First-principles data

## Ba2RhNbO6 (barium rhodium niobium oxide) (Fm-3m, No. 225)
r2SCANh results
formation energy from the elements: -2.71 eV per atom

## Ca2EuTaO6 (calcium europium tantalum oxide) (R-3, No. 148)
DFT (r2SCAN) results
formation energy from the elements: -3.24 eV per atom

## hcp Mg (P6_3/mmc, No. 194)
DFT (r2SCAN) results
formation energy from the elements: 0.00 eV per atom

## TiS2 (titanium sulfide) (Ibam, No. 72)
r2SCAN+rVV10 results
formation energy from the elements: -1.21 eV per atom
expt.: TiS2 (A (low-temperature solid), P-3m1): formation enthalpy = -407.1 kJ/mol (298 K)

## Cs2MnBr5 (cesium manganese bromide) (I4mm, No. 107)
r2SCAN+U+rVV10 results
formation energy from the elements: -1.52 eV per atom

## MgSn2F6 (magnesium tin fluoride) (Pa-3, No. 205)
DFT (r2SCAN) results
formation energy from the elements: -2.85 eV per atom

## DySeF (P4/nmm, No. 129)
DFT (r2SCAN) results
formation energy from the elements: -3.20 eV per atom

## LuScPt2In (Imm2)
DFT (r2SCAN) results
formation energy from the elements: -1.08 eV per atom

## Ba2AgO3Br (Cmcm)
DFT (r2SCAN) results
formation energy from the elements: -1.88 eV per atom

## intermetallic Pr2Co2Al (Immm, No. 71)
DFT-PBE results
formation energy from the elements: -0.21 eV per atom

## Tl2Mn3S4 (thallium manganese sulfide) (Ibam, No. 72)
r2SCAN+rVV10 results
formation energy from the elements: -0.88 eV per atom

## Cs2BeSiO4 (Cmc2_1, No. 36)
r2SCAN+rVV10 results
formation energy from the elements: -2.66 eV per atom

## CsHgCl3 (cesium mercury chloride) (Pnma, No. 62)
r2SCAN+rVV10 results
formation energy from the elements: -1.50 eV per atom

## MgTiNi2Sb2 (magnesium titanium nickel antimonide) (R3m, No. 160)
DFT (r2SCAN) results
formation energy from the elements: -0.60 eV per atom

## intermetallic Nb2RuPdSn2 (I-42d, No. 122)
DFT-PBE results
formation energy from the elements: -0.30 eV per atom

## Pb2MgF6 (P-31m)
DFT (r2SCAN) results
formation energy from the elements: -2.83 eV per atom